First-principles data

| formula | case | method | remark | result | measured |
|---|---|---|---|---|---|
| Fm-3m InTe(100) on Aea2 Si2CN4(100) | - | r2SCAN+rVV10 | this method failed a lab check: work of separation | interfacial work of separation 0.76 J/m2 | - |
| LaIr<sub>5</sub> on top of diamond(111) | - | r²SCAN | - | interface energy per unit area 3.36 J/m2 | - |
| Ru<sub>2</sub>Si(001) (Pnma) on a ThO<sub>2</sub>(111) (Fm-3m) substrate | - | r2SCAN+rVV10 with HSE06 band edges | this method failed a lab check: a barrier's change between two metals on one substrate | electron Schottky barrier 2.45 eV; hole Schottky barrier 3.58 eV | - |
| a-Si<sub>0.8</sub>In<sub>0.2</sub>O<sub>1.9</sub> gate dielectric on Si | - | r²SCAN | a learned potential made the glass; this method failed its lab check | insulator mass density ρ 2.867 g/cm³; insulator ε<sub>∞</sub> 2.352 | - |
| AlP(110) (F-43m)/Ge(110) (Fd-3m) interface | - | r2SCAN+rVV10 | - | valence band offset of the film with respect to the substrate -1.79 eV | - |
| CuPd(110) in contact with TaC(110) | - | r2SCAN+rVV10 | - | interfacial work of separation 3.98 J/m2; min(W<sub>sep</sub>, 2γ_metal) 3.90 J/m2; contact angle θ 0 degrees; equilibrium interface separation d<sub>eq</sub> 1.94 angstrom | - |
| Pnma YAlO3(001) on P42/mnm RuO2(100) | - | r2SCAN+rVV10 | an idealized interface; this method failed its lab check | clamped-ion inverse interface capacitance 1.1 m²/F; EOT increase with ions held fixed 0.4 angstrom | - |
| LaP(100) (Fm-3m)/PbZrO<sub>3</sub>(001) (Pbam) | - | r2SCAN+rVV10 | - | interfacial work of separation 2.01 J/m2; shortest distance across the interface 2.54 angstrom; interface dipole (ID) 0.90 eV | - |
| crystalline AgTc gate on a-HfO<sub>2</sub> | - | r²SCAN | a learned potential made the glass | vacuum work function of the separated metal slab 4.320 eV; work per unit area to separate the interface without relaxation 1.543 J/m2 | - |
| Fm-3m TiN(100) on Pbcn Rh2S3(100) | - | r2SCAN+rVV10 with HSE06 band edges | this method failed a lab check: a barrier's change between two metals on one substrate | electron Schottky barrier 0.49 eV; hole Schottky barrier 0.66 eV | - |
| Be substituting for Ga at the Pd(001)/GaAs(001) interface | 1.56×10¹⁴ atoms/cm² | HSE06 | a nearly equal site gives another shift; a lone dopant may differ; an idealized interface; the same calculation in r2SCAN failed its lab check on Si and Ge | electron Schottky barrier height 0.80 eV; p-type Schottky barrier height 0.55 eV | - |
| Ni3B on ZnO(10-10) | - | r2SCAN with HSE06 band edges | this method failed its lab check | electron Schottky barrier -0.05 eV; hole Schottky barrier 2.55 eV | - |
| R-3c Ba3W2O9(11-23) on C2/m Sc2Si2O7(110) | - | r2SCAN+rVV10 | - | interfacial work of separation 1.03 J/m2; shortest distance across the interface 1.98 angstrom; interface dipole (ID) -0.81 eV | - |
| Os(0001) on Ta-ended TaN(10−12) (tungsten carbide structure) | - | r2SCAN+rVV10 | - | interfacial work of separation 4.99 J/m2; min(W<sub>sep</sub>, 2γ_metal) 4.99 J/m2; contact angle θ 68 degrees; equilibrium interface separation d<sub>eq</sub> 1.79 angstrom | - |
| Fm-3m Au(111) on Fd-3m La2Zr2O7(110) | - | r2SCAN+rVV10 | - | shortest distance across the interface 2.20 angstrom; interface dipole (ID) 1.41 eV | - |
| Mo(110) in contact with LaOCl(001) | - | r2SCAN+rVV10 with HSE06 band edges | - | electron Schottky barrier 1.46 eV | - |
| Imma Zn2SnO4(100) [spinel (110)] on R-3m RbLaS2(10-14) | - | r2SCAN+rVV10 with HSE06 band edges | - | valence band offset of the film with respect to the substrate -1.64 eV; conduction band offset of the film with respect to the substrate -2.25 eV | - |
| LaRh(010) (Cmcm)/Bi<sub>4</sub>Te<sub>3</sub>(10-11) (R-3m) | - | r2SCAN+rVV10 | this method failed a lab check: work of separation | interfacial work of separation 1.66 J/m2 | - |
| Cu on top of BP(001) | - | r²SCAN | - | interface energy per unit area 1.35 J/m2 | - |
| NbRh on top of GaN(000-1) | - | r²SCAN | - | interface energy per unit area 0.80 J/m2 | - |
| ZrO<sub>2</sub>(101) (P4<sub>2</sub>/nmc)/Bi<sub>2</sub>Te<sub>2</sub>Se(0001) (R-3m) | - | r2SCAN+rVV10 | - | interfacial work of separation 0.37 J/m2; shortest distance across the interface 2.99 angstrom; interface dipole (ID) 0.15 eV | - |
| a-Si<sub>0.6</sub>Al<sub>0.4</sub>O<sub>0.72</sub>N<sub>0.72</sub> gate dielectric on GaAs | - | dielectric-dependent PBE0 | a learned potential made the glass; this method failed its lab check | calculated insulator band gap 5.836 eV | - |
| a-Lu<sub>2</sub>O<sub>3</sub> gate dielectric on GaAs | - | r2SCAN with hybrid band edges | a learned potential made the glass; this method failed its lab check | conduction band offset of the insulator with respect to the semiconductor 1.903 eV; valence band offset of the semiconductor with respect to the insulator 2.36 eV | the interface of GaAs with Lu2O3: conduction band offset = 2.1 eV (Lu2O3's edge is the higher, ALD film, internal photoemission) |
| largely disordered BaHf gate on a-HfSiO<sub>4</sub> | - | r²SCAN | a learned potential made the glass; this method failed its lab check | effective work function 3.630 eV | - |